Computed values

DFT (r2SCAN) predicts that TiRhCu2Ni2 in No. 115 (2 + 2 superlattice) has a compression modulus of 207 GPa.
BEEF-vdW gives Co2TiSi2 in No. 139 a N(E) within ~0.4 eV of EF of 0.670 states/eV per atom.
DFT (PBEsol) predicts that AgAuIn4 in No. 127 (2 + 2 superlattice) has a formation energy of -0.13 eV atom⁻¹.
hybrid DFT (HSE06) predicts that KNaPo in No. 129 has an atomic volume of 37.7 Å3/atom.
PBEsol+D3 predicts that AgCuAuInBi2 in Pmm2 (1 + 1 superlattice) has a formation energy of 0.06 eV atom⁻¹.
DFT (PBEsol) predicts that Sr2Ca2NiCo3 in No. 25 (1 + 1 superlattice) has a mean nearest-neighbour (NN) distance of strontium for a coordination number of 7 of 3.141 Å.
DFT (r2SCAN) predicts that Ag2Sb2TeSe in No. 14 (2 + 2 superlattice) has a mass density of 5.885 g/cm^3, an avg. NN distance rNN of 2.665 Å, an a-axis length of 8.866 Å, a unit-cell edge length b of 6.464 Å, a unit cell dimension c of 13.12 Å and a β (conventional cell) of 90.03 degrees.
DFT (PBEsol) predicts that La4Au3Ga in Pmm2 has a N(E) within ~0.4 eV of EF of 0.989 states/eV per atom.
DFT (PBEsol) gives BaSiGe in No. 13 (2 + 2 superlattice) a θD from elastic constants of 287.6 K.
SevenNet-0 (machine-learned potential) gives CrMnAsP in Pm (1 + 1 superlattice) a θD from elastic constants of 418.2 K.
DFT (r2SCAN) gives Sc2VPO8 in No. 13 (2 + 2 superlattice) an electron band mass of 2.25 m0.
PET-OMat-S (machine-learned potential) predicts that SrMgBi in I4/mmm has a formation energy of -0.59 eV atom⁻¹.
HSE06+BSE predicts that RbKO2 in No. 39 (1 + 1 superlattice) has a binding energy Eb of the lowest-energy direct exciton of 2.619 eV.
SG4 predicts that Ni4In3Sn3 in No. 13 (2 + 2 superlattice) has a N(E) within ~0.4 eV of EF of 0.407 states/eV per atom.
hybrid DFT (HSE06) predicts that a two-dimensional (2D) nanosheet of NpO2F2 (neptunyl difluoride) (two layers, parallel, O over F) has a maximum local spin moment of 1.122 Bohr magnetons.
DFT (PBEsol) gives Mn2CoIrPt4 in No. 123 (2 + 2 superlattice) (remark: not the ground state; doubtful) a MAE (positive for easy axis) of 0.911 meV/atom and a magnetocrystalline anisotropy constant K (K > 0 for an easy axis) of 10.66 MJ/m³.